First-principles data

crystal & space group & system & functional & remark & result \\
\hline
CuTeBr & Fddd & sheet, 2 layers & PBE+D3(BJ) & - & hole mass (harmonic mean over directions) 1.550 m_e \\
SnGeSi & C2/m & - & GGA-PBEsol & - & volume 25.4 Å³ per atom \\
CdCl2 & R-3m & - & GLLB-SC & doubtful & hole mass (harmonic mean over directions) 1.465 m_e \\
Ge3Si5 & R3m & As substituting for Si (site 5 of 5), 5% As & GGA-PBEsol & - & calculated gap between filled and empty levels 0.000 eV \\
Hf2ZrS6 & - & sheet & GGA-PBEsol & - & ionization energy 6.31 eV \\
NaIn & Fd-3m & (001) surface, 9.3 Å film & DFT-LDA & - & density of states within about 0.2 eV of the Fermi level 0.542 states/eV per atom \\
PtCu3Al6 & P3m1 & neutral copper vacancy (VCu) (site 2 of 3), 30-site supercell & optB88-vdW & - & density of states within about 0.4 eV of the Fermi level 0.255 states/eV per atom \\
AuIn2Sn2(001) surface & C2/m & film thickness 12.7 Å & GGA-PBE & - & surface energy 0.33 J/m² \\
AuCrO2(11-20) surface & R-3m & film thickness 9.1 Å & vdW-DF-C09 & - & largest spin moment on one atom 2.887 μB \\
CrMnAlSb(001) surface & P2_1 & film thickness 9.9 Å & optB88-vdW & doubtful: it includes the strain energy of another functional's geometry & surface energy 0.96 J/m² \\
TiVS2(010) surface & Pmc2_1 & film thickness 5.8 Å & GGA-PBEsol & - & mean distance to the nearest neighbour 2.298 Å; distance between the film's outermost nuclei 4.734 Å; shortest distance between two atoms 2.255 Å \\
Pb5Zr3Ti2O15 & Cm & aluminum on the lead site (AlPb) (site 3 of 5), 1 of 5 replaced & GGA-PBEsol & - & net spin moment of the cell 1 μB; largest spin moment on one atom 0.092 μB \\
CdZnTe2(11-20) surface & P3m1 & film thickness 9.0 Å & GGA-PBE & - & ionization energy 5.41 eV \\
ScVB4 & Pmmm & neutral boron vacancy (Vac_{B}) (site 2 of 2), 24-site supercell & revPBE & - & density of states within about 0.4 eV of the Fermi level 0.332 states/eV per atom \\
HfTiSi4 & P2_1/m & - & vdW-DF-cx & - & density of states within about 0.4 eV of the Fermi level 0.264 states/eV per atom \\
Al6PAs5 & Cm & antimony on the arsenic site (SbAs) (site 3 of 5), 1 of 10 replaced & DFT-LDA & - & lattice constant a 20.75 Å; lattice constant b 3.997 Å; lattice constant c 6.925 Å; mean distance from the doped site to its 4 nearest neighbours 2.574 Å; change in volume per atom 2.187 % \\